crystal & space group & system & expt. & functional & polycrystalline P-wave velocity [km/s] & transverse sound velocity v$_t$ of the polycrystalline aggregate [km/s] & Debye temperature derived from elastic moduli [K] \\
\hline
monoclinic ordered Ge$_{0.2}$Si$_{0.8}$C & Cm & - & - & GFN1-xTB (tight binding) & 10.24 & 6.089 & 890.2 \\
Sr2CdSeO6 & Fm-3m & on the lattice of Ba2CdSeO6 & - & DFT (PBEsol) & 5.003 & 2.438 & 342.0 \\
cubic perovskite CsCdCl$_3$ & - & - & - & DFT (LDA) & 3.950 & 2.090 & 231.5 \\
tetragonal Y$_2$CoNi & P4/mmm & - & - & DFT (PBEsol) & 4.702 & 2.465 & 311.9 \\
cubic LiZrNiIn & P-43m & - & - & DFT (PBEsol) & 4.704 & 2.578 & 337.6 \\
orthorhombic Co$_4$PtPdNi$_2$ & Cmmm & under 10 GPa pressure & - & DFT (r2SCAN) & 5.747 & 2.908 & 429.9 \\
Co7Ni & Fm-3m & - & - & SevenNet-0 (machine-learned potential) & 5.032 & 2.525 & 379.6 \\
Cd3PbSe4 & Pm-3m & - & - & PET-MAD-S 1.6 (machine-learned potential) & 3.683 & 2.025 & 230.8 \\
monoclinic GaAlBAs$_3$ & Cm & - & - & hybrid DFT (HSE06) & 6.013 & 3.590 & 439.5 \\
cubic ZrRuFeSn & P-43m & - & - & DFT (PBEsol) & 5.886 & 3.269 & 434.5 \\
cubic LiLuNiSn & F-43m & - & - & PET-OMat-S (machine-learned potential) & 4.322 & 2.589 & 332.8 \\
cubic CoCuAs & F-43m & - & - & PET-OMat-S (machine-learned potential) & 4.527 & 1.974 & 274.4 \\
cubic CrIr$_7$ & Fm-3m & - & - & DFT (LDA) & 5.779 & 3.408 & 471.8 \\
orthorhombic Ta$_2$Ni$_3$PdAu$_2$ & Ibam & ordered Ibam structure with 50% unlike-atom pairs & - & DFT (PBEsol) & 4.590 & 2.111 & 293.0 \\
cubic BaTiO$_3$ & Pm-3m & keeping the BaTaO$_3$ lattice & unstrained BaTiO3 (P4mm): longitudinal speed of sound 5.65 km/s (293 K, sample density 5.5 g/cm3), transverse speed of sound 2.9 km/s & PET-MAD-S 1.6 (machine-learned potential) & 6.694 & 4.058 & 558.7 \\
cubic Cr$_3$Pd & Pm-3n & keeping the V$_3$Pd lattice & - & PET-OMat-S (machine-learned potential) & 4.823 & 2.513 & 348.6 \\